Computed values

Task: estimate the DFT (PBEsol) result for C-type lutetium disilicate (uniaxial [100] strain of -1.2%).
Answer: lowest zone-center optical phonon frequency (negative if imaginary) 89.94 cm-1, mean high-frequency relative permittivity 3.317 and directionally averaged long-wavelength refractive index 1.821
As measured, Lu2Si2O7 (C2/m) has a refractive index of 1.74 (Ce-doped).

Q: What does DFT (r2SCAN) give for VZr2N3 (vanadium zirconium nitride) in No. 139?
A: The net magnetic moment μ is 0.38 μB/atom.